B2GP-PLYP-D3(BJ)//ωB97X-D3(BJ) run on e + RuBr(CO)2 → Br + Ru(CO)2+ + 2e (dissociative ionization, gas phase) (remark: not checked against measurements) finished: thermochemical threshold energy at 0 K = 11.06 eV
ωB97M-V//ωB97X-D3(BJ) run on gas-phase dissociative ionization e⁻ + IrCp(CO)(NCMe) → IrCp(CO)⁺ + MeCN + 2 e⁻, NCMe: acetonitrile (remark: not checked against measurements) finished: thermochemical threshold energy at 0 K = 8.45 eV
r²SCAN+rVV10 run on one lithium atom on a free-standing, defect-free hexagonal BN monolayer, at the transition state for crossing the sheet finished: deformation energy of the sheet = 4.75 eV
ωB97M-V/SMD//B3LYP-D4 with 12 explicit outer waters and a learned potential's vibrations run on the aqueous conversion of [MoO2(C2H5O2)(OH)(H2O)] (octahedral, singlet, ligand bound by 1 alcohol O and 1 alcohol OH, protonated at coordinated alcohol O) to [MoO2(C2H6O2)(OH)2] (trigonal bipyramidal, singlet, ligand bound by 1 alcohol OH, protonated at alcohol O and coordinated alcohol O), balanced by liquid water; ligand, in any protonation state: ethylene glycol (remark: not checked against measurements; unsure by about 10 kJ/mol) finished: standard Gibbs energy change at 25 °C = 29.0 kJ/mol